First-principles data

| crystal | space group | method | elastic constant C33 [GPa] | elastic constant C44 [GPa] | elastic constant C66 [GPa] |
|---|---|---|---|---|---|
| spinel ZnCr2S4 | Fd-3m | rVV10 | 131 | 46.2 | 46.2 |
| AlB2-type ScB2 | - | DFT (r2SCAN) | 397 | 189 | 234 |